Computed values

Ba2Pd3ZnSb4 (P-4m2) by r2SCAN+rVV10 → permittivity at 633 nm (ε1) -0.12, permittivity at 633 nm (ε2) 8.2
hexagonal TaRhGe (P-6m2) by DFT-r2SCAN → permittivity at 633 nm (ε1) 8.8, permittivity at 633 nm (ε2) 28